Computed values

crystal & space group & method & result \\
\hline
Ti$_2$RhCu & P4mm & PBEsol & second-order elastic constant C$_{33}$ 223.1 GPa; second-order elastic constant C$_{44}$ 94.53 GPa; direction-averaged Drude plasma frequency 3.609 eV; in-plane Drude plasma frequency 3.683 eV; ω$_p$ ∥ c 3.457 eV; directionally averaged resistivity–mean free path product 11.73 10⁻¹⁶ Ω m² \\
ordered CdS$_{0.5}$Te$_{0.5}$ & P$\bar{4}$m2 & PBEsol & second-order elastic constant C$_{33}$ 60.21 GPa; second-order elastic constant C$_{44}$ 19.44 GPa; ν$_{VRH}$ 0.365; isotropic aggregate V$_P$ 3.579 km s⁻¹; v$_t$ (polycrystal) 1.653 km s⁻¹; elastic Debye temperature θ$_D$ 179.8 K \\